formula  space group  system  functional  remark  result
FeC2N2S2  C2/m  +0.75% uniaxial strain along [100]  r2SCAN+rVV10  not the ground state  longest distance from S to its first shell of neighbours 1.643 Å; mean transverse strain -0.185 %
Sn2S3Se  Ima2, orthorhombic  -1% biaxial strain parallel to (001)  DFT-r2SCAN  -  longest distance from S to its first shell of neighbours 2.594 Å; strain normal to the (001) plane 0.515 %
Cu2Ga2Se3S  C2, monoclinic  pressure: 4 GPa  DFT-HSE06  doubtful: two programs disagree under PBEsol  longest distance from S to its first shell of neighbours 2.285 Å
HfSn2S5Se  Cm, monoclinic  uniaxial [001] strain of -3%  r2SCAN+D3(BJ)  -  longest distance from S to its first shell of neighbours 2.616 Å; mean transverse strain 0.888 %
Se5S3  P1, triclinic  pressure: 6 GPa  HSE06+D3  -  longest distance from S to its first shell of neighbours 2.269 Å; change in volume -27.10 %
Pb2SSe  C2/m, monoclinic  -2% biaxial strain parallel to (001)  DFT-r2SCAN  -  longest distance from S to its first shell of neighbours 3.023 Å; strain normal to the (001) plane 1.530 %
Bi2O2S (bismuth oxysulphide)  Pnnm, orthorhombic  uniaxial [001] strain of -0.5%  DFT-HSE06  -  longest distance from S to its first shell of neighbours 3.920 Å
RhGaS  Pmn21, orthorhombic  uniaxial [010] strain of +2%  DFT-HSE06  -  longest distance from S to its first shell of neighbours 2.491 Å; mean transverse strain -0.667 %